With hybrid DFT (HSE06), we obtain for C-type Pm2O3 (remark: 4f levels left out) a calculated band gap of 5.2 eV.
Calculations on Cs2Sn2Te2Se (C2/m) with hybrid DFT (HSE06) yield a calculated band gap of 0.5 eV.
Calculations on Zn3Mn3(AsO4)4 (P2_1/c) with r2SCAN+U yield a calculated band gap of 2.1 eV.
With r2SCAN+rVV10, we obtain for Ca9Bi3N2 (P-3m1) a calculated band gap of 0.0 eV.
Calculations on OsTe2Cl12 (P-1) with hybrid DFT (HSE06) yield a calculated band gap of 1.4 eV.
Calculations on Sr4Cu6F19 (I23) with DFT (r2SCAN) yield a calculated band gap of 0.0 eV.
With hybrid DFT (HSE06), we obtain for KCuO (I4/mmm) a calculated band gap of 2.9 eV.
Calculations on BaZnSbF7 (P2_1/c) with DFT (r2SCAN) yield a calculated band gap of 5.0 eV.
With DFT (r2SCAN), we obtain for Ti6CoGe2 (P-62m) a calculated band gap of 0.0 eV.
Calculations on PBr7 (Pnma) with hybrid DFT (HSE06) yield a calculated band gap of 2.4 eV.
Calculations on AgRhO3 (R-3) with hybrid DFT (HSE06) yield a calculated band gap of 0.3 eV.
Calculations on Ba2PdZn2 (C2/m) with DFT (r2SCAN) yield a calculated band gap of 0.0 eV.